Calculated properties

[GGA-PBEsol] a-HfO₂ (6.7 OH/nm²), band of the bend of OH bonded to two Hf (the 3rd highest in wavenumber of 6 such; 3 modes per cell), 1.2 nm² supercell (remark: such values missed their lab check in r2SCAN+rVV10; one small patch, and a learned potential made the glass): harmonic wavenumber (intensity-weighted mean) = 777 cm-1
[GGA-PBEsol] hydroxylated α-Al₂O₃(0001) slab bearing 15.3 bridging OH per square nanometer of surface, band of the Mo-O stretch of O bonded to Al and Mo (one mode per cell) at the reacting site after the step O-MoF5* + H2O → O-MoF4(OH)* + HF (earlier: MoF6 binds at O-H and loses F as HF), 1.4 nm² supercell (remark: such values missed their lab check in r2SCAN+rVV10; the product may have lower forms): harmonic wavenumber = 871 cm-1
[r2SCAN+rVV10] amorphous InGaZnO4 with 6.9 OH per nm², band of the C-C stretch of CH3 bonded to C (mixed with the rock of CH3 bonded to C; skeletal bend at C bonded to three C and N; the highest in wavenumber of 4 such; 2 modes per cell) at the reacting site before the step O-SiH2(NHtBu)* + H2O → O-SiH2(OH)* + tBuNH2 (earlier: SiH2(NHtBu)2 binds at O-H and loses NHtBu as tBuNH2), 1.2 nm² cell (remark: such values missed their lab check in r2SCAN+rVV10; one small patch, and a learned potential made the glass): harmonic wavenumber (intensity-weighted mean) = 1242 cm-1
[rev-vdW-DF2] pristine Rh(111) slab, band of the antisymmetric deformation of CH3 bonded to two Rh (the lower in wavenumber of 2 such; one mode per cell) at the reacting site after the step OMe* → O* + CH3* (earlier: OMe is adsorbed alone), 1.0 nm² supercell (remark: such values missed their lab check in r2SCAN+rVV10; the product may have lower forms): harmonic wavenumber = 1223 cm-1